First-principles data

Task: estimate the B2GP-PLYP-D3(BJ)//ωB97X-D3(BJ) result for the gas-phase dissociative electron attachment e⁻ + FSO3H → SO2(OH)⁻ + F (parent molecule: fluorosulfonic acid) (remark: not checked against measurements).
Answer: thermochemical threshold E_th(0 K) 1.21 eV